{"compound": "AlSiP3", "space_group": "Pnma", "method": "GW (G0W0 from r2SCAN)", "theoretical minimum direct energy gap [eV]": 1.99, "quasiparticle renormalization factor Z at the VBM": 0.77, "Z(CBM)": 0.79}